Calculated properties

| formula | symmetry | functional | remark | reciprocal of the direction-averaged inverse hole effective mass [m_e] |
|---|---|---|---|---|
| SiCO4 | P4/nbm, no. 125 | r2SCAN+rVV10 | doubtful | 1.783 |